Calculated properties

According to one-shot HSE06 on r2SCAN+rVV10 orbitals and geometries, a substrate-free HfO2 film 4 cation layers thick, cut parallel to the (001) plane of the tetragonal P42/nmc crystal (indexed with a = 3.6 Å, b = 3.6 Å, c = 5.2 Å, 2 × (O → 2 F) per 25 Å² surface cell on each side) (remark: not checked against measurements; the film left that phase as it relaxed, and what it became depends on the search) has a surface excess energy per unit area, averaged over the top and bottom surfaces and referenced to the crystal and free HF and H2O at 0 K of -1.258 J m-2, a total energy referenced to the monoclinic (P21/c) bulk crystal and isolated HF and H2O at T = 0 K of -343.5 meV per cation and an E(products) − E(reactants) per O replaced by 2 F when the clean slab reacts with HF and liberates H2O of -2.047 eV.
According to one-shot HSE06 on r2SCAN+rVV10 orbitals and geometries, a slab model of the orthorhombic Pca21 ZrO2 (110) surface (free-standing, 3 cation layers) (polar axis ∥ c, adsorbate-free) (remark: not checked against measurements; the film left that phase as it relaxed, and what it became depends on the search) has a surface excess energy per unit area relative to the parent crystal, averaged over both sides of 1.428 J m-2 and an E_rel (reference: bulk monoclinic P21/c) of 1166.6 meV per cation.